DFT results

When an unsupported (101) nanosheet comprising 8 cationic layers of orthorhombic Pca21-HfO₂ ([001] polar axis, 1×2 in-plane cell, 3 F⁻ per 73 Å² cell added to the positive side, each paired with one F replacing O on the negative side) is calculated with r2SCAN+rVV10 (remark: not checked against measurements), the percentage change from bulk in the separation of cation layers 1 and 2 (labelled from the positively polarised face) is -8.8 %, the percentage change from bulk in the separation of cation layers 2 and 3 (labelled from the positively polarised face) is 2.1 %, the percentage change from bulk in the separation of cation layers 3 and 4 (labelled from the positively polarised face) is -3.8 %, the percentage change from bulk in the separation of cation layers 4 and 5 (labelled from the positively polarised face) is 1.8 %, the percentage change from bulk in the separation of cation layers 5 and 6 (labelled from the positively polarised face) is -1.7 % and the percentage change from bulk in the separation of cation layers 6 and 7 (labelled from the positively polarised face) is 1.9 %. When an unsupported (101) nanosheet comprising 8 cationic layers of orthorhombic Pca21-Hf₀.₅Zr₀.₅O₂ (1 × (F⁻ adsorbate on the positive side, substitutional F at an O site on the negative side) per 37 Å² cell, Hf and Zr occupying alternate planes, polar along c) is calculated with r2SCAN+rVV10 (remark: not checked against measurements), the percentage change from bulk in the separation of cation layers 1 and 2 (labelled from the positively polarised face) is -8.4 %, the percentage change from bulk in the separation of cation layers 2 and 3 (labelled from the positively polarised face) is 0.7 %, the percentage change from bulk in the separation of cation layers 3 and 4 (labelled from the positively polarised face) is 0.3 %, the percentage change from bulk in the separation of cation layers 4 and 5 (labelled from the positively polarised face) is 0.4 %, the percentage change from bulk in the separation of cation layers 5 and 6 (labelled from the positively polarised face) is -1.9 % and the percentage change from bulk in the separation of cation layers 6 and 7 (labelled from the positively polarised face) is 5.2 %.